According to DFT-LDA, C2NbTa in P-6m2 (at 3 GPa) has a density of states at the Fermi level of 0.371 states/eV per atom and a mean Fermi velocity of 5.418 10⁵ m/s.

According to DFT (PBEsol), Ag5As in R32 has a density of states at the Fermi level of 0.258 states/eV per atom.

According to DFT (PBEsol), AgAuPd2 in C2/m has a density of states at the Fermi level of 0.581 states/eV per atom and a mean Fermi velocity of 5.263 10⁵ m/s.

At the DFT-LDA level, IPW in P-6m2 shows a density of states at the Fermi level of 0.547 states/eV per atom.